formula & symmetry & system & method & result \\
\hline
lanthanum titanium oxide (La$_{4}$Ti$_{3}$O$_{12}$) & No. 148 & +2.4% biaxial strain in the (11-20) plane, other dimensions held & r²SCAN & mean distance to the nearest neighbour 2.031 Å; shortest distance from Ti to its first shell of neighbours 1.873 Å; longest distance from Ti to its first shell of neighbours 2.161 Å \\
cubic boron monoarsenide & No. 216 & +2.25% shear strain between [110] and [001] & r²SCAN & mean distance to the nearest neighbour 2.058 Å; shortest distance from As to its first shell of neighbours 2.058 Å; longest distance from As to its first shell of neighbours 2.088 Å \\